Calculated properties

Q: What does HSE06 on r²SCAN geometries give for a Ga atom (bonded to 4 O; 4.00 Å from the defect) at an O vacancy (charge 0; the missing O was bonded to 2 In, 1 Ga and 1 Zn; nearest metals Ga at 1.5 Å, Zn at 1.8 Å, In at 2.0 Å, In at 2.5 Å and Zn at 3.3 Å) in amorphous InGaZnO4 (cooled at 3 K/ps) (remark: such values missed their lab check; a learned potential made the glass)?
A: The quadrupole coupling C_Q of ⁷¹Ga is 13.0 MHz.